{"compound": "PbGeAs2", "space_group": "P-4m2", "method": "DFT-PBEsol", "remark": "doubtful: the cell is unstable against strain in DFT", "C11 [GPa]": 50.18, "C12 [GPa]": 25.50, "C13 [GPa]": 46.95, "C33 [GPa]": 90.62, "C44 [GPa]": -35.01}
{"compound": "Hg2Be2SeTe3", "space_group": "P3m1, No. 156", "system": "(10-10)-plane biaxial strain: +2.4%, cell clamped out of plane", "method": "hybrid DFT (HSE06)", "theoretical energy band gap [eV]": 0.26}
{"compound": "V5Pt3", "space_group": "P-4m2, No. 115", "method": "PET-MAD-S 1.6 (machine-learned potential)", "V/N [Å³ per atom]": 14.0}
{"compound": "KCoF3", "space_group": "P4/mmm, No. 123", "method": "DFT-PBEsol", "theoretical energy band gap [eV]": 0.00}
{"compound": "Ti2Pt3", "space_group": "Cmcm, No. 63", "method": "DFT (r2SCAN)", "a [Å]": 14.20, "b [Å]": 4.751, "lattice parameter c [Å]": 4.634, "theoretical density [g/cm3]": 14.47, "mean nearest-neighbor separation [Å]": 2.640}
{"compound": "GeFBr", "space_group": "C2/m, No. 12", "method": "optB88-vdW", "remark": "doubtful", "electron effective mass m* [mₑ]": 0.65}
{"compound": "MgHgSi2As4", "space_group": "Ama2, No. 40", "method": "TASK", "theoretical energy band gap [eV]": 0.00}
{"compound": "W3As4", "space_group": "I4/mmm, No. 139", "method": "AM05", "density of states within about 0.2 eV of the Fermi energy [states/eV per atom]": 0.545}